SrCu₂Sb₂ (space group C2/m, monoclinic)
functional: r²SCAN
bulk modulus K: 64 GPa

Na₃MoO₄ (space group P1̄, triclinic)
functional: r2SCAN+U
ΔE_f: -2.0 eV atom⁻¹

PrAgAs₂ (space group Pnma, orthorhombic), (411) facet, slab: large
functional: RPBE
ΔE_O (RPBE): 0.129 eV

La₆Co₁₃Bi (space group I4/mcm, tetragonal)
functional: r²SCAN
volume: 19 Å³ per atom

rutile TiO2 (space group P42/mnm), neutral O vacancy, O-rich
functional: r2SCAN+U
formation energy: 5.5 eV

CdGeO₃ ilmenite
functional: r²SCAN
ΔE_f: -1.6 eV atom⁻¹

LuAuGe (space group P6₃mc, hexagonal), (202̄3) facet
functional: r²SCAN
γ_surf: 1.3 J/m^2

Hf₃Nb₂Ge₃ (space group P6₃/mcm, hexagonal)
functional: r²SCAN
computed energy band gap: 0.0 eV

TiZn₂Al (space group P4/mmm, tetragonal)
functional: r²SCAN
magnetization M: 0.0 μ_B/atom

ScZrN₂ (space group R3̄m, rhombohedral)
functional: r2SCAN+rVV10
modulus of elasticity in shear: 177 GPa
Young's modulus of elasticity: 427 GPa

BaCdAsH (space group P4/nmm, tetragonal), (102) facet
functional: HSE06, as a correction to r2SCAN+rVV10
IP (HSE06): 3.91 eV
electron affinity χ of the lowest-energy surface calculated with HSE06: 2.60 eV

TlSnS₃ (space group P1̄, triclinic)
functional: r²SCAN
mass density: 5.04 g/cm3
formation energy ΔE_cp relative to the most competing phases: 22 meV/atom
cohesive energy (E_coh): 3.27 eV atom⁻¹

V₂Ru₃Si (space group P3̄m1, trigonal)
functional: r²SCAN
mass density: 9.24 g/cm3
formation energy ΔE_cp relative to the most competing phases: 15 meV/atom
cohesive energy (E_coh): 6.01 eV atom⁻¹
Fermi-level density of states: 0.70 per eV per atom

Ti8Ga4CN3 (space group P-3m1)
functional: r²SCAN
magnetization M: 0.0 μ_B/atom

TlLaP₂S₆ (space group P2₁/c, monoclinic)
functional: a calculation of Ce³⁺'s light (r2SCAN+U ΔSCF and a learned potential's force constants)
spectral width of each of the two Ce³⁺ luminescence bands at T = 300 K: 295 meV

NdAsO₄ (space group I4₁/amd, tetragonal)
functional: r2SCAN+rVV10
remark: 4f levels left out
computed energy band gap: 4.8 eV

α-NaAlO₂
functional: HSE06
computed energy band gap: 7.0 eV

Li3BiSiO5 (space group Pna21)
functional: r²SCAN
bulk modulus K: 61 GPa

NaNbO₃ (space group Pnma, orthorhombic)
functional: r²SCAN
modulus of elasticity in shear: 48 GPa
Young's modulus of elasticity: 116 GPa

Ta₃MnRu₄ (space group Pmmm, orthorhombic)
functional: r²SCAN
mass density: 13.59 g/cm3
cohesive energy (E_coh): 6.96 eV atom⁻¹

Ta₃S₄ (space group P6₃/m, hexagonal)
functional: r2SCAN+rVV10
modulus of elasticity in shear: 59 GPa
Young's modulus of elasticity: 149 GPa

Cu₃Pd₁₃S₇ (space group R3m, rhombohedral), (325̄1) facet
functional: RPBE
γ_surf: 0.7 J/m^2

Nb3Se4 (space group P63/m)
functional: r2SCAN+rVV10
bulk modulus K: 82 GPa

Y₂TeSe₂ (space group Immm, orthorhombic), start: r²SCAN
functional: GW (G0W0 from r2SCAN)
computed energy band gap: 2.6 eV

Mg₂CdSeS₂ (space group Cmc2₁, orthorhombic), Cuᵢ
functional: r2SCAN+rVV10, against HSE06's band edges
defect donor level below the conduction band edge: 0.43 eV
depth of the deepest CTL from the closest band edge: 0.43 eV

PbMg₇Hg₄Zn₄S₁₆ (space group I4̄, tetragonal), no spin
functional: r2SCANh
ΔE_f: -1.1 eV atom⁻¹

Ca₂OTe (space group P4/nmm, tetragonal)
functional: r2SCAN+rVV10
volume: 23 Å³ per atom

GaSiO₃ (space group I4₁/a, tetragonal)
functional: HSE06
computed smallest direct gap: 4.41 eV

Ba₃Al₂Ge₃ (space group Cmcm, orthorhombic)
functional: PBEsol
modulus of elasticity in shear: 25 GPa
Young's modulus of elasticity: 59 GPa

U₂IrC₂ (space group I4/mmm, tetragonal)
functional: r²SCAN
modulus of elasticity in shear: 60 GPa
Young's modulus of elasticity: 163 GPa

Pb₂MgTeO₆ (space group Fm3̄m, cubic), (110) facet
functional: HSE06, as a correction to r2SCAN+rVV10
remark: about 1.2 eV less on a face of like energy; the crystal distorts in a learned potential
IP (HSE06): 6.99 eV
HSE06 electron affinity: 2.78 eV

Mn3Al2B2 (space group Cmmm), (061) surface
functional: r²SCAN
WF: 4.6 eV